Simulation summary

Li₂GeSe₃ (space group Imm2, no. 44) by B3LYP => lowest optical phonon at the zone centre (negative if imaginary) 60.79 cm⁻¹
AlGaIn₄P₆ (space group P3m1, no. 156) by r2SCAN (remark: without LO-TO splitting) => highest zone-center phonon 440 cm-1
ScTi2N3 (space group P-3m1) by PBEsol => bulk modulus 270 GPa
HfZrCl4 (space group Pm) by HSE06+D3 => density 5.353 g/cm³, mean distance to the nearest neighbour 2.560 Å, mean distance from Zr to its 6 nearest neighbours 2.585 Å, mean distance from Hf to its 6 nearest neighbours 2.558 Å
gamma-triphosphorus pentanitride, under an applied pressure of 8 GPa by PET-OMat-S (machine-learned potential) => mean lattice thermal conductivity at 300 K 88.29 W/(m K), mean lattice thermal conductivity at 300 K with a single isotope of each element 88.49 W/(m K)
SrGe₂Se₃ (space group P3̄m1, no. 164) by PBEsol => computed smallest direct gap 0.735 eV
SnIn₂Te₃S₂ (space group P1, no. 1) by PBEsol => formation energy -0.21 eV/atom
Sr3BSbO3 (space group P63/mmc) by r2SCAN => volume 21.1 Å³/atom
CuCaF₆ (space group R3̄, no. 148), -1.6% (0001) biaxial strain by r2SCAN => density 3.576 g/cm³, mean distance to the nearest neighbour 1.875 Å, shortest distance from Cu to its first shell of neighbours 1.817 Å, longest distance from Cu to its first shell of neighbours 1.817 Å
Sc₂Lu₂S₄Br₃Cl (space group Fmm2, no. 42) by PET-OMAD-S+D3(BJ) (machine-learned potential) => bulk modulus 30 GPa
B2 HgLi by PET-OMAD-S (machine-learned potential) (remark: without LO-TO splitting) => highest zone-center phonon 281 cm-1
PtZrHfS₆ (space group P3m1, no. 156) by PET-OMAD-S+D3(BJ) (machine-learned potential) => bulk modulus 57 GPa
GaAgMg₆ (space group I4/mmm, no. 139) by vdW-DF-cx => computed band gap 0.00 eV
Ca₃SSe₂ (space group P3̄m1, no. 164) by r2SCAN => computed smallest direct gap 3.388 eV
ZrSe₂I₂ (space group C2/m, no. 12) by r2SCAN+D3(BJ) (remark: without LO-TO splitting) => highest zone-center phonon 321 cm-1
PdCaCl₅ (space group C2/c, no. 15) by r2SCAN => computed band gap 0.00 eV
CdB2PbO6 (space group R-3), +1.2% biaxial strain in the (10-10) plane by r2SCAN => energy relative to the unstrained cell 1.991 meV/atom, mean in-plane stress, positive in tension 2.324 GPa
Sr₂H₄SeS₃ (space group Cm, no. 8), uniaxially strained by -1% along [001] by HSE06+D3(BJ) => computed band gap 4.17 eV
Sc2AgIn (space group Fm-3m) by PBEsol => density of states within about 0.2 eV of the Fermi level 0.969 states/eV per atom, mean Fermi velocity 2.318 10⁵ m/s
zinc silicon nitride (space group R3m, no. 160) by r2SCAN => volume 10.5 Å³/atom
AuPd₄Fe (space group Pmmm, no. 47) by HISS => magnetic moment 0.69 μB/atom
Ge₅S₂Se₃ (space group I4/mmm, no. 139) by CAM-B3LYP+SOC (remark: doubtful: this method may have relaxed the cell to another structure than the given one) => computed band gap 2.99 eV
Ca2Pt2Ga (space group Immm) by PET-MAD-S 1.6 (machine-learned potential) => bulk modulus 81 GPa
Mo₂TaS₂Se₄ (space group P3m1, no. 156) by r2SCAN+rVV10 (remark: without LO-TO splitting) => highest zone-center phonon 379 cm-1
InLuSe₂ (space group R3m, no. 160) by r2SCAN => computed smallest direct gap 2.098 eV
Sn₂ZnHgAs₄ (space group I4̄, no. 82) by r2SCAN => formation energy -0.15 eV/atom
La₃As₂Te (space group Immm, no. 71) by r2SCAN => volume 31.2 Å³/atom
L10 CuAu (space group P4/mmm, no. 123), uniaxially strained by +2% along [100] by PET-OMAD-S (machine-learned potential) => energy relative to the unstrained cell 1.166 meV/atom, uniaxial stress, positive in tension 1.164 GPa
ZnCuAgSiSe₄ (space group I4̄, no. 82), -1% (100) biaxial strain by HSE12 (remark: without LO-TO splitting) => highest zone-center phonon 424 cm-1
Al4NP3 (space group R3m) by rev-vdW-DF2 (remark: doubtful: it includes the strain energy of another functional's geometry) => formation energy -0.65 eV/atom
Sb₄Se₄TeS (space group P2/m, no. 10) by r2SCAN+D3(BJ) (remark: doubtful: the gap is so narrow that the bands may be inverted) => hole mass (harmonic mean over directions) 0.190 m_e
Li5NBr2 (space group Immm), at 4 GPa by r2SCAN => computed band gap 3.00 eV